Simulation summary

- a-SiCN:H with 39 at.% H (modeled as Si36N22C28H54), reaction Si-N + H2S → Si-SH + H-N of one molecule with one Si-N bond, Si–N scission at a site chosen as representative, 1.81 Å bond, target Si bound to 1 H, 1 N and 2 C, leaving-group N shared by 3 Si with its other bonds at 109° and 123° to the cleaved one: rev-vdW-DF2 on r2SCAN+rVV10 geometries (remark: not checked against measurements; the glass is a bond-switching model; includes a lasting rearrangement of the glass) initial-state energy (molecule next to the bond) referenced to the free gas and the bare glass 0.03 eV
- non-crystalline SiO2 with 1 mol of OH per 6 mol of Si (simulation cell Si36O75H6), reaction Si-OH + HF → Si-F + H2O of one molecule with one Si-OH bond, attack at Si in 4-fold O coordination, leaving O attached to 1 H and 1 Si with a bond angle of 122°, at one 1.62 Å bond selected for a low-energy TS: PBE0-D3(BJ) on r2SCAN+rVV10 geometries (remark: not checked against measurements; the glass is a bond-switching model; counted from a lower form of the glass) initial-state energy (molecule next to the bond) referenced to the free gas and the bare glass -0.43 eV
- SiO2 (amorphous), reaction Si-O + H2 → Si-H + H-O of one molecule with one Si-O bond, site selected for a low-lying product state, Si–O distance 1.64 Å, first shell of 4 O for the attacked Si and 2 Si for the leaving O, Si–O–Si = 157°: r2SCAN+rVV10 (remark: not checked against measurements; a learned potential made the glass) initial-state energy (molecule next to the bond) referenced to the free gas and the bare glass 0.10 eV
- porous organosilicate glass (SiCOH) with a CH3:Si ratio of 2:3 (Si27C18O45H54 model), reaction Si-O + H2 → Si-H + H-O of one molecule with one Si-O bond, attack on Si bonded to 3 O and 1 C, cleaving one 1.62 Å bond to O that bridges 2 Si at 136°, site chosen for low TS energy: r2SCAN+rVV10 (remark: not checked against measurements; the glass is a bond-switching model) initial-state energy (molecule next to the bond) referenced to the free gas and the bare glass -0.10 eV
- amorphous SiOCN with 11 at.% H (Si40O40N18C10H14 model), reaction Si-N + H2 → Si-H + H-N of one molecule with one Si-N bond, Si–N scission at a site chosen as representative, 1.77 Å bond, target Si bound to 1 O, 2 N and 1 C, leaving-group N shared by 3 Si with its other bonds at 107° and 122° to the cleaved one: r2SCAN+rVV10 (remark: not checked against measurements; the glass is a bond-switching model) initial-state energy (molecule next to the bond) referenced to the free gas and the bare glass 1.34 eV
- a-SiCN:H with 21 at.% H (modeled as Si46N32C26H28), reaction Si-C + NH3 → Si-NH2 + H-C of one molecule with one Si-C bond, for cleavage of one typical Si–C bond of length 1.91 Å, Si center bound to 2 N and 2 C, departing C bound to 4 Si, angles at C of 98°, 118° and 137° to the bond: r2SCAN+rVV10 (remark: not checked against measurements; the glass is a bond-switching model; this glass's gap and easiest reactions may be those of defects) initial-state energy (molecule next to the bond) referenced to the free gas and the bare glass -0.53 eV
- B/P co-doped amorphous silica (3 B and 2 P per 14 Si, Si28B6P4O75 supercell), reaction Si-O + HF → Si-F + H-O of one molecule with one Si-O bond, one bond selected for low ETS, r = 1.6 Å, CN(attacked Si) = 4 O, CN(leaving O) = 2 Si, θ(Si–O–Si) = 138°: r2SCAN on r2SCAN+rVV10 geometries (remark: not checked against measurements; the glass is a bond-switching model) initial-state energy (molecule next to the bond) referenced to the free gas and the bare glass -0.25 eV
- hydrogenated amorphous silicon carbide (SiC:H) with 42% H (modelled as Si40C44H60), reaction Si-Si + H2 → Si-H + H-Si of one molecule with one Si-Si bond, at one 2.29 Å bond picked for a low transition state, with the attacked Si bonded to 2 C and 2 Si, and the leaving Si to 1 H, 2 C and 1 Si at angles of 94°, 107° and 116° to the bond: rev-vdW-DF2 on r2SCAN+rVV10 geometries (remark: not checked against measurements; the glass is a bond-switching model) initial-state energy (molecule next to the bond) referenced to the free gas and the bare glass 0.15 eV
- Si32C16O48H32 model of organosilicate glass (SiCOH) in which one bridge in four is CH2, reaction Si-C + H2 → Si-H + H-C of one molecule with one Si-C bond, site selected for a low-lying product state, Si–C distance 1.87 Å, first shell of 2 O and 2 C for the attacked Si, 2 H and 2 Si for the leaving C, Si–C–neighbor angles 107°, 111°, 116°: r2SCAN+rVV10 (remark: not checked against measurements; the glass is a bond-switching model) initial-state energy (molecule next to the bond) referenced to the free gas and the bare glass -0.12 eV
- amorphous SiOₓ with x = 1.75 (modelled as Si40O70), reaction Si-O + HF → Si-F + H-O of one molecule with one Si-O bond, at one 1.63 Å bond picked as typical, with the attacked Si bonded to 3 O and 1 Si, and the leaving O to 2 Si at an angle of 147° to the bond: rev-vdW-DF2 on r2SCAN+rVV10 geometries (remark: not checked against measurements; the glass is a bond-switching model) initial-state energy (molecule next to the bond) referenced to the free gas and the bare glass -0.26 eV
- amorphous silicon oxyfluoride (SiOF) whose F atomic fraction is 7% (represented by Si36F8O68), reaction Si-F + H2 → Si-H + HF of one molecule with one Si-F bond, one typical site, r(Si–F) = 1.59 Å, CN of attacked Si = 1 F + 3 O, CN of leaving F = 1 Si: r2SCAN+rVV10 (remark: not checked against measurements; the glass is a bond-switching model) initial-state energy (molecule next to the bond) referenced to the free gas and the bare glass -0.10 eV
- BSG (Si30B8O72, B:Si = 4:15), reaction B-O + HF → B-F + H-O of one molecule with one B-O bond, B–O scission at a site chosen as representative, 1.36 Å bond, target B bound to 3 O, leaving-group O shared by 1 B and 1 Si with a bridging angle of 143°: r2SCAN on r2SCAN+rVV10 geometries (remark: not checked against measurements; the glass is a bond-switching model) initial-state energy (molecule next to the bond) referenced to the free gas and the bare glass -0.29 eV
- methylated silica glass (SiCOH) with equal numbers of methyl groups and Si atoms (simulation cell Si22C22O33H66), reaction Si-O + HCl → Si-Cl + H-O of one molecule with one Si-O bond, local geometry of one 1.65 Å bond selected for low product-state energy: target Si linked to 3 O and 1 C, outgoing O to 2 Si with a bridging angle of 128°: rev-vdW-DF2 on r2SCAN+rVV10 geometries (remark: not checked against measurements; the glass is a bond-switching model) initial-state energy (molecule next to the bond) referenced to the free gas and the bare glass -0.17 eV
- phosphosilicate glass with one P to eight Si (modelled as Si32P4O74), reaction Si-O + HBr → Si-Br + H-O of one molecule with one Si-O bond, at one 1.61 Å bond picked as typical, with the attacked Si bonded to 4 O, and the leaving O to 2 Si at an angle of 158° to the bond: r2SCAN+rVV10 (remark: not checked against measurements; the glass is a bond-switching model) initial-state energy (molecule next to the bond) referenced to the free gas and the bare glass -0.20 eV
- amorphous SiBCN with 8 at.% H (Si28B24N54C8H10 model), reaction Si-N + H2O → Si-OH + H-N of one molecule with one Si-N bond, for cleavage of one typical 1.71 Å bond between the attacked Si center with 3 N and 1 C ligands and a leaving N shared by 1 H and 2 Si at 114 and 128 degrees to that bond: r2SCAN+rVV10 (remark: not checked against measurements; the glass is a bond-switching model; this glass's gap and easiest reactions may be those of defects) initial-state energy (molecule next to the bond) referenced to the free gas and the bare glass -0.69 eV
- Al2SiO5 (amorphous), reaction Si-O + HF → Si-F + H-O of one molecule with one Si-O bond, at a representative 1.7 Å Si–O bond, with the attacked Si coordinated by 4 O, and the leaving O by 2 Si and 1 Al at 92° and 139° to that bond: r2SCAN+rVV10 (remark: not checked against measurements; a learned potential made the glass; other bonds change too; the search is unsure in glasses with a metal; includes a lasting rearrangement of the glass) initial-state energy (molecule next to the bond) referenced to the free gas and the bare glass -0.37 eV